| Compound | System | Method | Remark | Result |
|---|---|---|---|---|
| bare anatase TiO2(101) | surface Ti atom (bonded to 5 O, and to Cl of the adsorbate; 0.8 Å below the adsorbate-free surface's top heavy atom) beside intact adsorbed HCl, coverage 0.86 per nm² | PBEsol ΔSCF on r²SCAN+rVV10 geometries | its lab check passed, but had no case like this; its calibration, in a metal, may not carry over; less sure for a transition metal in a compound | Ti 2p3/2 core ionization energy (relative to the vacuum level of the surface with no adsorbate, calibrated using one experimental peak) 462.95 eV |
| NH/TiN(111) (1 ML, bulk-continuation N sites) | surface Ti atom (bonded to 3 N, and to O of the adsorbate; 0.7 Å above the adsorbate-free surface's top heavy atom) beside intact adsorbed OH, at a coverage of 1.08/nm² | r²SCAN ΔSCF on r²SCAN+rVV10 geometries | its lab check passed, but had no case like this; an idealized termination; its calibration, in a metal, may not carry over; a bond of the surface opens | Ti 2p3/2 BE (vs. E_F, one-point calibration to experiment) 455.80 eV |